Computed values

subsurface interstitial H under the Si-terminated MnP-type RhSi(011) surface, axes b < a < c, the most weakly bound atom of an adsorbed layer of 10.1 H atoms/nm² (8 per cell), with the others left on the surface, most stable site up to 2.15 Å deep by rev-vdW-DF2 → maximum host displacement Δr_max due to all H atoms in the cell 0.33 Å, energy cost of the host-lattice distortion caused by all H atoms in the cell together 1.00 eV